Simulation summary

orthorhombic AlGa3Zr4 [Pmm2, no. 25] by r²SCAN => nearest neighbours (Ga–Al) 2.52 Å, nearest neighbours (Ga–Ga) 2.53 Å, nearest neighbours (Zr–Ga) 2.82 Å
monoclinic Ga9Fe2 [P21/c, no. 14] by r²SCAN => nearest neighbours (Fe–Ga) 2.37 Å
Rb4ScPu3S8 [R-3m] by r2SCAN+rVV10 => nearest neighbours (Sc–S) 2.66 Å, nearest neighbours (Pu–S) 2.79 Å, nearest neighbours (Rb–S) 3.28 Å
tetragonal AgY5 [P4/mmm, no. 123] by r²SCAN => nearest neighbours (Y–Ag) 3.16 Å, nearest neighbours (Y–Y) 3.56 Å